We ran r²SCAN on an additional O atom in a-Ti47N33O20 (avg. across cells) (remark: not checked against measurements; the glass itself settled at a site, which makes this unsure; a cell of the glass isn't fully settled; a most stable site has a host atom moved to another place, and a lower one may have been missed; a learned potential made the glass) and found that its zero-point correction to the solution energy at the most stable site (from triplet O2 gas) is 0.03 eV.